{"compound": "Ga₆LaPt", "space_group": "P4/mmm", "method": "r2SCAN meta-GGA", "superconducting gap [meV]": 0.064, "London penetration depth [nm]": 50, "coherence length [nm]": 1700, "Sommerfeld coefficient with phonon enhancement [mJ/(K² mol of formula units)]": 7.6, "states of both spins at Fermi level [per eV per atom]": 0.28, "plasma energy [eV]": 4.8}
{"compound": "B₂CPt₂Y", "space_group": "I4/mmm", "method": "r2SCAN meta-GGA", "superconducting gap [meV]": 3.4, "gap spread [%]": 52, "London penetration depth [nm]": 57, "coherence length [nm]": 16, "Sommerfeld coefficient with phonon enhancement [mJ/(K² mol of formula units)]": 13, "states of both spins at Fermi level [per eV per atom]": 0.39}
{"compound": "RuSi₂V₅", "space_group": "P4̄m2", "method": "r2SCAN meta-GGA", "superconducting gap [meV]": 0.12, "London penetration depth [nm]": 78, "coherence length [nm]": 390, "Sommerfeld coefficient with phonon enhancement [mJ/(K² mol of formula units)]": 13, "states of both spins at Fermi level [per eV per atom]": 0.48, "plasma energy [eV]": 3.0}
{"compound": "Y8Si11", "space_group": "Imm2", "method": "r2SCAN meta-GGA", "superconducting gap [meV]": 0.018, "London penetration depth [nm]": 86, "coherence length [nm]": 3200, "Sommerfeld coefficient with phonon enhancement [mJ/(K² mol of formula units)]": 23, "states of both spins at Fermi level [per eV per atom]": 0.38, "plasma energy [eV]": 2.7}
{"compound": "Th₂Tl", "space_group": "I4/mcm", "method": "PBEsol + spin-orbit coupling", "superconducting gap [meV]": 0.023, "London penetration depth [nm]": 78, "coherence length [nm]": 2300, "Sommerfeld coefficient with phonon enhancement [mJ/(K² mol of formula units)]": 7.9, "states of both spins at Fermi level [per eV per atom]": 0.80, "plasma energy [eV]": 3.0}
{"compound": "Ge₂IrMg₄Ru", "space_group": "P6̄m2", "method": "r2SCAN meta-GGA", "superconducting gap [meV]": 0.28, "gap spread [%]": 140, "London penetration depth [nm]": 49, "coherence length [nm]": 260, "Sommerfeld coefficient with phonon enhancement [mJ/(K² mol of formula units)]": 16, "states of both spins at Fermi level [per eV per atom]": 0.55}
{"compound": "Ge₅Ti₆", "space_group": "Ibam", "method": "r2SCAN meta-GGA", "superconducting gap [meV]": 1.2, "gap spread [%]": 38, "London penetration depth [nm]": 130, "coherence length [nm]": 15, "Sommerfeld coefficient with phonon enhancement [mJ/(K² mol of formula units)]": 48, "states of both spins at Fermi level [per eV per atom]": 1.03}
{"compound": "In₃La₃NiPt₂", "space_group": "P6̄2m", "method": "PBEsol + spin-orbit coupling", "superconducting gap [meV]": 0.28, "gap spread [%]": 15, "London penetration depth [nm]": 83, "coherence length [nm]": 130, "Sommerfeld coefficient with phonon enhancement [mJ/(K² mol of formula units)]": 32, "states of both spins at Fermi level [per eV per atom]": 0.94}
{"compound": "In₃Se₄", "space_group": "R3̄m", "method": "r2SCAN meta-GGA", "superconducting gap [meV]": 0.30, "gap spread [%]": 59, "London penetration depth [nm]": 78, "coherence length [nm]": 360, "Sommerfeld coefficient with phonon enhancement [mJ/(K² mol of formula units)]": 3.9, "states of both spins at Fermi level [per eV per atom]": 0.14}
{"compound": "LaRhIn", "space_group": "P-62m", "method": "r2SCAN meta-GGA", "superconducting gap [meV]": 0.52, "gap spread [%]": 24, "London penetration depth [nm]": 81, "coherence length [nm]": 80, "Sommerfeld coefficient with phonon enhancement [mJ/(K² mol of formula units)]": 9.8, "states of both spins at Fermi level [per eV per atom]": 0.78}
{"compound": "ScSi₂", "space_group": "I4₁/amd", "method": "r2SCAN meta-GGA", "superconducting gap [meV]": 0.30, "gap spread [%]": 34, "London penetration depth [nm]": 50, "coherence length [nm]": 280, "Sommerfeld coefficient with phonon enhancement [mJ/(K² mol of formula units)]": 4.4, "states of both spins at Fermi level [per eV per atom]": 0.42}
{"compound": "Ag2Al5", "space_group": "R-3m", "method": "r2SCAN meta-GGA", "superconducting gap [meV]": 0.074, "London penetration depth [nm]": 29, "coherence length [nm]": 2100, "Sommerfeld coefficient with phonon enhancement [mJ/(K² mol of formula units)]": 8.0, "states of both spins at Fermi level [per eV per atom]": 0.34, "plasma energy [eV]": 8.0}
{"compound": "BiCu3Se4", "space_group": "I-42m", "method": "r2SCAN meta-GGA", "superconducting gap [meV]": 0.025, "London penetration depth [nm]": 89, "coherence length [nm]": 2000, "Sommerfeld coefficient with phonon enhancement [mJ/(K² mol of formula units)]": 14, "states of both spins at Fermi level [per eV per atom]": 0.54, "plasma energy [eV]": 2.6}
{"compound": "YSn2", "space_group": "Cmcm", "method": "PBEsol + spin-orbit coupling", "superconducting gap [meV]": 0.043, "London penetration depth [nm]": 48, "coherence length [nm]": 2500, "Sommerfeld coefficient with phonon enhancement [mJ/(K² mol of formula units)]": 4.5, "states of both spins at Fermi level [per eV per atom]": 0.45, "plasma energy [eV]": 4.9}
{"compound": "C14 Ir₂Mg", "method": "r2SCAN meta-GGA", "superconducting gap [meV]": 0.40, "gap spread [%]": 63, "London penetration depth [nm]": 56, "coherence length [nm]": 130, "Sommerfeld coefficient with phonon enhancement [mJ/(K² mol of formula units)]": 9.0, "states of both spins at Fermi level [per eV per atom]": 0.77}
{"compound": "Th3P4-type La₃S₄", "method": "r2SCAN meta-GGA", "superconducting gap [meV]": 3.1, "gap spread [%]": 14, "London penetration depth [nm]": 150, "coherence length [nm]": 4.9, "Sommerfeld coefficient with phonon enhancement [mJ/(K² mol of formula units)]": 49, "states of both spins at Fermi level [per eV per atom]": 1.14}